Computed values

a-Ga2O3, O atom (bonded to 3 Ga; 2.45 Å from the defect) (the higher in coupling of 2 such) at an O vacancy holding two H (charge 0; as two H on metals; the missing O was bonded to 3 Ga; nearest metals Ga at 1.9 Å, Ga at 2.2 Å, Ga at 2.6 Å, Ga at 2.7 Å and Ga at 2.9 Å) by r²SCAN (remark: such values missed their lab check; a learned potential made the glass) => ¹⁷O quadrupolar coupling constant C_Q 5.92 MHz, quadrupole asymmetry parameter η 0.33
amorphous InGaZnO4 (cooled at 270 K/ps), O atom (bonded to 1 In, 1 Ga and 1 Zn; 2.79 Å from the defect) at an O vacancy with one H 3.6 Å away (charge -1; as H on metal; the missing O was bonded to 2 In and 1 Ga; the metals nearest to the vacant site are Zn at 1.5 Å, In at 1.9 Å, Zn at 2.1 Å, Zn at 2.6 Å and Ga at 3.0 Å) by LAK on r²SCAN geometries (remark: such values missed their lab check; a learned potential made the glass; metals trap two of the electrons, and in HSE06 such forms are almost never as stable as charge +1; includes a lasting rearrangement of the glass) => ¹⁷O quadrupolar coupling constant C_Q 5.70 MHz
indium gallium oxide (amorphous, 2 In per 1 Ga), O atom (bonded to 2 In and 1 Ga; 2.79 Å from the defect) at interstitial H (charge -1; as a hydroxyl; nearest metals Ga at 2.3 Å, Ga at 2.4 Å, In at 2.6 Å, In at 2.8 Å and Ga at 3.0 Å) by r²SCAN (remark: such values missed their lab check; a learned potential made the glass; it may ionize in a larger cell; metals trap two of the electrons, and in HSE06 such forms are almost never as stable as charge +1; includes a lasting rearrangement of the glass) => ¹⁷O quadrupolar coupling constant C_Q 5.41 MHz, quadrupole asymmetry parameter η 0.54
amorphous Ga-Zn oxide (Ga:Zn = 1:2), O atom (bonded to 2 Ga and 2 Zn; 3.17 Å from the defect) at an O vacancy holding two H (charge 0; as two H on metals; the missing O was bonded to 2 Ga and 1 Zn; nearest metals Zn at 1.7 Å, Ga at 2.3 Å, Ga at 2.3 Å, Zn at 3.4 Å and Ga at 3.4 Å) by HSE06 on r²SCAN geometries (remark: such values missed their lab check; a learned potential made the glass) => ¹⁷O quadrupolar coupling constant C_Q 2.12 MHz
amorphous 3:1:1 indium-gallium-zinc oxide, O atom (bonded to 2 In and 1 Ga; 2.68 Å from the defect) at interstitial H (charge -1; as H on metal; nearest metals Zn at 1.6 Å, In at 2.0 Å, In at 2.7 Å, Ga at 3.1 Å and In at 3.4 Å) by r²SCAN (remark: such values missed their lab check; a learned potential made the glass; usually not the lowest form at this charge) => ¹⁷O quadrupolar coupling constant C_Q 3.14 MHz, quadrupole asymmetry parameter η 0.70
indium gallium oxide (amorphous, 1 In per 2 Ga), O atom (bonded to 2 In and 2 Ga at 1.89 to 2.43 Å), quenched, defect-free, sample ID 3 by LAK on r²SCAN geometries (remark: such values missed their lab check; a learned potential made the glass; the sign means little, as η is near 1) => ¹⁷O quadrupolar coupling constant C_Q 2.00 MHz
amorphous In-Ga-Zn oxide (In:Ga:Zn = 2:1:2), O atom (bonded to 2 In and 2 Ga; 2.47 Å from the defect) at an O vacancy with one H 3.5 Å away (charge -1; as H on metal; the missing O was bonded to 2 In and 1 Zn; the metals nearest to the vacant site are In at 1.6 Å, Zn at 1.7 Å, Zn at 1.8 Å, In at 3.6 Å and Zn at 4.0 Å) by LAK on r²SCAN geometries (remark: such values missed their lab check; a learned potential made the glass; metals trap two of the electrons, and in HSE06 such forms are almost never as stable as charge +1) => ¹⁷O quadrupolar coupling constant C_Q 2.87 MHz
gallium zinc oxide (amorphous, 1 Ga per 5 Zn), O atom (bonded to 1 Ga and 3 Zn; 3.00 Å from the defect) at an O vacancy (charge 0; the missing O was bonded to 2 Ga and 1 Zn; nearest metals Ga at 1.3 Å, Ga at 1.5 Å, Zn at 2.6 Å, Zn at 3.1 Å and Zn at 3.1 Å) by HSE06 on r²SCAN geometries (remark: such values missed their lab check; a learned potential made the glass) => ¹⁷O quadrupolar coupling constant C_Q 1.38 MHz
amorphous Ga-Zn oxide (Ga:Zn = 2:1), O atom (bonded to 3 Ga at 1.84 to 1.97 Å), defect-free, quenched sample 4 by LAK on r²SCAN geometries (remark: such values missed their lab check; a learned potential made the glass) => ¹⁷O quadrupolar coupling constant C_Q 4.34 MHz
amorphous 5:1:6 indium-gallium-zinc oxide, O atom (bonded to 3 In and 1 Zn; 3.05 Å from the defect) at an O vacancy holding one H (charge -1; as H on metal; the missing O was bonded to 3 In and 1 Zn; nearest metals Zn at 1.7 Å, In at 1.9 Å, In at 2.7 Å, Zn at 3.1 Å and In at 3.2 Å) by LAK on r²SCAN geometries (remark: such values missed their lab check; a learned potential made the glass; metals trap two of the electrons, and in HSE06 such forms are almost never as stable as charge +1; the sign means little, as η is near 1) => ¹⁷O quadrupolar coupling constant C_Q -1.30 MHz
amorphous 1:4:1 indium-gallium-zinc oxide, O atom (bonded to 2 Ga and 2 Zn; 3.16 Å from the defect) at an O vacancy holding one H (charge -1; as H on metal; the missing O was bonded to 2 Ga and 1 Zn; nearest metals Zn at 1.6 Å, Ga at 1.7 Å, Ga at 1.9 Å, Ga at 3.2 Å and Ga at 3.2 Å) by LAK on r²SCAN geometries (remark: such values missed their lab check; a learned potential made the glass; metals trap two of the electrons, and in HSE06 such forms are almost never as stable as charge +1) => ¹⁷O quadrupolar coupling constant C_Q -2.83 MHz
indium gallium oxide (amorphous, 1 In per 5 Ga), O atom (bonded to 1 In and 2 Ga at 1.82 to 2.05 Å), quenched, defect-free, sample ID 5 by r²SCAN with semicore states (remark: such values missed their lab check; a learned potential made the glass; the sign means little, as η is near 1) => ¹⁷O quadrupolar coupling constant C_Q 4.79 MHz